C4H4O3N2 [P212121] was studied in r2SCAN+rVV10, where its energy of formation equals -0.55 eV per atom.
CdCuGaTe3 [Cm, No. 8] was studied in HSE06 hybrid DFT, where its calculated band gap equals 0.87 eV.